- trigonal AuCrTe2 [P-3m1, No. 164], +2% biaxial strain in the (11-20) plane, other dimensions held: PET-OMat-S (machine-learned potential) strain energy per atom 7.414 meV atom⁻¹, average in-plane stress (tensile positive) 2.400 GPa
- anatase TiO2 [I4_1/amd, No. 141], -2% biaxial strain in the (100) plane: Buckingham (force field) strain energy per atom 12.07 meV atom⁻¹, average in-plane stress (tensile positive) -8.977 GPa
- SnSi3CGe3 [Cm], +1% biaxial strain in the (100) plane: GFN1-xTB (tight binding) strain energy per atom 2.177 meV atom⁻¹, average in-plane stress (tensile positive) 1.687 GPa
- cubic PbSiO3 [Pm-3m, No. 221], +4.5% shear strain between [001] and [110]: PBEsol strain energy per atom 13.13 meV atom⁻¹, shearing stress 9.214 GPa
- rhombohedral TiSiC2 [R3m, No. 160], +3.6% uniaxial strain along [0001]: PBEsol strain energy per atom 14.88 meV atom⁻¹, longitudinal stress in uniaxial tension (+) or compression (−) 11.53 GPa
- trigonal Sn2GeTe3 [P-3m1, No. 164], +2% biaxial strain in the (11-20) plane: PBE (remark: doubtful) strain energy per atom 6.826 meV atom⁻¹
- orthorhombic CoNiCu2 [Imm2, No. 44], -1.5% uniaxial strain along [001]: SevenNet-0 (machine-learned potential) strain energy per atom 1.269 meV atom⁻¹, longitudinal stress in uniaxial tension (+) or compression (−) -2.391 GPa
- HfWO5 [Pm], -2% biaxial strain in the (001) plane: PBE strain energy per atom 10.73 meV atom⁻¹, average in-plane stress (tensile positive) -6.283 GPa
- monoclinic Nb2W2Se7Te [Cm, No. 8], +3% biaxial strain in the (100) plane: PBE+D3(BJ) strain energy per atom 21.49 meV atom⁻¹, average in-plane stress (tensile positive) 5.385 GPa
- pre-perovskite PbTiO3, -3% biaxial strain in the (001) plane: PBE strain energy per atom 8.022 meV atom⁻¹, average in-plane stress (tensile positive) -2.672 GPa
- orthorhombic MnCoPdNi [Pmm2, No. 25], -3% biaxial strain in the (001) plane: LDA (remark: doubtful) strain energy per atom 19.39 meV atom⁻¹, average in-plane stress (tensile positive) -8.738 GPa
- orthorhombic Zn2SnO4 [Pbam, No. 55], +1% biaxial strain in the (001) plane: PET-OMAD-S (machine-learned potential) strain energy per atom 1.772 meV atom⁻¹, average in-plane stress (tensile positive) 2.439 GPa